Calculated properties

compound & system & method & remark & result \\
\hline
N_O point defect close to the interface of amorphous Al$_2$O$_3$ on amorphous InGaZnO$_4$ & 0.4 Å deep in the a-Al$_2$O$_3$ layer measured from interface 2, bonded to 2 Al and 2 In & HSE06 hybrid DFT & one site in one model; a metastable level; this method missed its lab check & vertical level above valence band of amorphous InGaZnO4 (charge 0 to -1) 3.11 eV; relaxation energy after the vertical transition (charge 0 to -1) 1.40 eV; vertical level above valence band of amorphous InGaZnO4 (charge -1 to 0) 0.55 eV; relaxation energy after the vertical transition (charge -1 to 0) 1.16 eV; mass-weighted displacement ΔQ between the charge states (0/-1) 3.8 amu^½ Å \\
interstitial In near the interface of amorphous SiO2 on amorphous InGaZnO4 (model 2) & 0.6 Å into the amorphous SiO2 from interface 1, bonded to 6 O at charge +3, bonded to 6 O at charge +1 & HSE06 hybrid DFT & one site in one model; a metastable level; this method missed its lab check; includes rebonding & vertical level above valence band of amorphous InGaZnO4 (charge +2 to +1) 2.87 eV; relaxation energy after the vertical transition (charge +2 to +1) 1.14 eV; mass-weighted displacement ΔQ between the charge states (+2/+1) 10.4 amu^½ Å \\